First-principles data

GW (G0W0 from HSE06) gives orthorhombic Cd₂HgSTe₂ in Imm2 a calculated bandgap of 1.08 eV.
HISS+SOC gives monoclinic GaAl₄As₂N₃ in C2 (on the lattice of GaAl4P2N3) a calculated bandgap of 2.06 eV.
rSCAN predicts that tetragonal Cs₂BaSrCl₆ (cesium barium strontium chloride) in P4/m has a calculated bandgap of 5.66 eV.
r²SCAN predicts that orthorhombic ZnThN₂ (zinc thorium nitride) in Pmmn has a calculated bandgap of 0.82 eV.
GW (G0W0 from PBEsol) gives orthorhombic ordered Cd₀.₅Hg₀.₅S in Pmc2₁ a calculated bandgap of 0.78 eV.
HISS gives rhombohedral MgLu₃O (magnesium lutetium oxide) in R3̄m (on the lattice of MgGd3O) a calculated bandgap of 0.00 eV.
r2SCAN-L gives tetragonal Si₅C₃Ge₂ in I4̄m2 (+1.6% biaxial strain in the (001) plane) a calculated bandgap of 0.00 eV.
BLYP predicts that monoclinic BaSiP₂O₈ in C2/m (-3% uniaxial strain along [010]) has a calculated bandgap of 5.65 eV.
HSE06 gives tetragonal HfV₃P₂ (hafnium vanadium phosphide) in I4mm (+0.75% biaxial strain in the (110) plane) a calculated bandgap of 0.00 eV.
HSE06 predicts that B2 CoGa (+3% biaxial strain in the (111) plane, other dimensions held) has a calculated bandgap of 0.00 eV.
optB88-vdW predicts that monoclinic AlBN₂ in Cm (at 1.5 GPa) has a calculated bandgap of 3.04 eV.
HSE06 gives triclinic ZnCdAl₃GaO₈ in P1̄ a calculated bandgap of 3.90 eV.
DSH predicts that hexagonal ordered Mg₀.₇₅Zn₀.₂₅O in P6̄m2 (+1.5% biaxial strain in the (0001) plane) has a calculated bandgap of 5.66 eV.
DSH predicts that trigonal HfSn₂Se₆ (hafnium tin selenide) in P3̄m1 has a calculated bandgap of 1.35 eV.
r2SCAN+SOC gives trigonal Ca₃Cu₂Zn₂P₄ (calcium copper zinc phosphide) in P3̄m1 a calculated bandgap of 0.16 eV.
HSE06 predicts that CuPt in P4/mmm has a calculated bandgap of 0.00 eV.
HSE06 gives orthorhombic V₂PtSi₂ (vanadium platinum silicide) in Immm (on the lattice of V2NiSi2) a calculated bandgap of 0.00 eV.
HSE06 predicts that monoclinic ordered La₂Se₂.₅S₀.₅ in Pm has a calculated bandgap of 1.54 eV.
HSE06 gives orthorhombic Ta₃As₅ (tantalum arsenide) in Cmcm a calculated bandgap of 0.00 eV.
HSE06 predicts that monoclinic Ag₂Te₂Se in C2/m (+2.4% shear strain between [100] and [010]) has a calculated bandgap of 0.00 eV.
HSE06 gives trigonal Ga₆P₄AsSb in P3m1 a calculated bandgap of 0.31 eV.
HSE12s predicts that orthorhombic Ca-Ag compound Ca₂Ag₃ in Immm has a calculated bandgap of 0.00 eV.
vdW-DF-cx gives monoclinic Cu₂ZnSiS₂Te₂ in C2 a calculated bandgap of 0.79 eV.
r²SCAN gives trigonal Pd-Au-In compound PdAuIn₂ in P3̄m1 (-3% biaxial strain in the (0001) plane) a calculated bandgap of 0.00 eV.
HSE06 gives tetragonal Sc-Zr-Cu compound Sc₃ZrCu₂ in P4/mmm (+2.4% biaxial strain in the (001) plane) a calculated bandgap of 0.00 eV.
PBEsol0 gives orthorhombic SrSbO₂Cl in Cmcm a calculated bandgap of 4.83 eV.
DD-PBE0 predicts that tetragonal ordered Sc₀.₂In₀.₈N in I4̄m2 has a calculated bandgap of 1.01 eV.
PBEsol gives tetragonal ordered Ir₂Ge₀.₅Si₀.₅ in P4mm a calculated bandgap of 0.00 eV.
BEEF-vdW gives 1T-SiTe₂ (+2% uniaxial strain along [11-20]) a calculated bandgap of 0.00 eV.
HSE06 gives trigonal BaMg₂N₂ (barium magnesium nitride) in P3̄m1 (at 9 GPa) a calculated bandgap of 1.85 eV.
HISS predicts that tetragonal V-Mn compound V₂Mn in I4/mmm (-1.5% biaxial strain in the (110) plane) has a calculated bandgap of 0.00 eV.
GW (G0W0 from r2SCAN) predicts that cubic ordered Na₂Se₀.₂₅S₀.₇₅ in Pm3̄m has a calculated bandgap of 4.28 eV.